Simulation summary

| Formula | Symmetry | Case | Theory | Ionization energy [eV] |
|---|---|---|---|---|
| Ag2S | P212121 | (100) facet, 8.8 Å film | r²SCAN+D3(BJ) | 5.65 |
| CaLaAgTe3 | P21/m | (001) facet, 9.5 Å film | HSE12s | 5.39 |